* CsCl-type cesium iodide: PBEsol electron effective mass 0.27 m_e [experiment: electron mass = 0.96 m_e (CsCl type, polaron mass)]
* B1 scandium monoselenide, +0.75% uniaxial strain along [110]: PBEsol calculated band-gap energy 0.00 eV
* wurtzite cadmium telluride: PBE formation energy from the elements -0.45 eV atom⁻¹ [experiment: CdTe (F-43m): formation enthalpy = -92 kJ/mol (298 K)]
* Ti2CGe MAX phase in P63/mmc, +1.5% uniaxial strain along [0001]: PBEsol average volume per atom 13.1 Å3/atom
* rock-salt RbBr in Fm-3m, at 4.5 GPa: PBEsol GH 8.69 GPa, modulus of elasticity (Hill average) 24.07 GPa, elastic modulus C11 86.75 GPa, elastic modulus C12 8.72 GPa, elastic modulus C44 0.79 GPa [experiment: RbBr (Fm-3m) at ambient pressure: shear modulus = 6.5 GPa (298 K, Hill average of single-crystal elastic constants, ultrasonic), Young's modulus = 17 GPa (polycrystal, 298 K), C11 = 31.7 GPa (single crystal, 298 K, adiabatic), C44 = 3.9 GPa (single crystal, 298 K, adiabatic); RbBr (NaCl structure, Fm-3m) at ambient pressure: C12 = 4.95 GPa (single crystal, 298 K, adiabatic, ultrasonic)]
* L12 trinickel silicide, +0.8% uniaxial strain along [111]: PBEsol average volume per atom 10.4 Å3/atom
* AlN2Y in P3m1, #156: LDA electron effective mass 0.26 m_e
* B8Mg3Ti in P6/mmm, #191: LDA density of states within about 0.4 eV of the Fermi energy 0.269 states/eV per atom
* rock salt cesium fluoride in Fm-3m, #225, at 2 GPa: PBEsol orientationally averaged effective hole mass (harmonic average) 1.608 m_e, GH 12.07 GPa, modulus of elasticity (Hill average) 32.59 GPa, elastic modulus C11 72.43 GPa, elastic modulus C12 18.06 GPa [experiment: CsF (NaCl structure, Fm-3m) at ambient pressure: shear modulus = 9.61 GPa (polycrystal, 298 K, Voigt-Reuss-Hill average of single-crystal constants, from single-crystal elastic constants), Young's modulus = 25.41 GPa (polycrystal, 298 K, Voigt-Reuss-Hill average of single-crystal constants, from single-crystal elastic constants), C11 = 44.06 GPa, C12 = 13.8 GPa (single crystal, 298 K, adiabatic, ultrasonic)]
* Al2RhTi in P4/mmm, #123: r2SCAN formation energy from the elements -0.69 eV atom⁻¹
* cubic perovskite CsF3Hg: r2SCAN electron effective mass 0.35 m_e
* Hg3Zr in Pm-3m, #221: PET-OMAD-S (machine-learned potential) polycrystalline P-wave velocity 3.200 km s⁻¹, transverse elastic wave velocity in the polycrystal 1.474 km s⁻¹, Debye temperature derived from elastic moduli 180.1 K
* Au5Sn in R32: rev-vdW-DF2 density of states within about 0.2 eV of the Fermi energy 0.260 states/eV per atom
* Nb2TaW in Fm-3m, #225: r2SCAN density of states within about 0.2 eV of the Fermi energy 1.015 states/eV per atom, mean Fermi velocity ⟨vF⟩ 6.313 10⁵ m/s, GH 55.52 GPa, modulus of elasticity (Hill average) 153.3 GPa, elastic modulus C11 316.7 GPa, elastic modulus C12 162.9 GPa
* blue gold (AuIn2): PET-MAD-S 1.6 (machine-learned potential) (remark: without LO-TO splitting) maximum zone-center phonon frequency (no LO-TO splitting) 112 cm⁻¹
* Ir2TaTi in P4/mmm, #123: LDA formation energy from the elements -0.74 eV atom⁻¹